Computed values

Calculations on cleavage through a sheet of Rh on Cu sites in the (111) plane of Cu (space group Fm-3m) (4.52 Rh per nm² or 1 per 4 primitive cells of the plane, neutral cell, cut between atomic planes 2.06 Å apart) with r2SCAN (remark: this method missed its lab check) yield a change in relaxed work of separation per Rh atom (bulk-to-surface segregation energy, negative if embrittling) of 0.17 eV and a change in relaxed work of separation ΔW_sep/W_sep,0 relative to the pure crystal of 3.8 %.